DFT results

compound; system; method; remark; result
amorphous SiO2 with 4.1 × 10¹⁴ Si-CH3 groups/cm²; etch step (*O)2Si(CH3)2 + H2O(g) → (*O)2Si(CH3)(OH) + CH4(g) (H2O replacing CH3), 1.45 nm² slab cell, reaction at the Si with starting bonds of 1.64 and 1.65 Å to O and 1.84 and 1.85 Å to C, of which the 1.85 Å one is cleaved; RPBE//r2SCAN+rVV10; "r2SCAN+rVV10 missed its lab check on barriers; may include the release of crowding strain; one patch of a glass that a learned potential made; one site of one small amorphous model"; "forward barrier from the adsorbed state 2.33 eV; TS energy relative to isolated reactants 2.29 eV; E_a,rev (from adsorbed products) 3.30 eV"
bare Si(100), with buckled dimers (p(2×2)); etch step COF2(g) → COF (on 2 Si) + F (on 1 Si) (COF2 breaking its C-F bond), 1.18 nm² cell; r2SCAN+rVV10; not checked against measurements; "activation energy E_a, referenced to the adsorbed state 0.43 eV; transition state energy with respect to the separated reactants -1.18 eV; reverse activation barrier, E_a,rev 1.94 eV"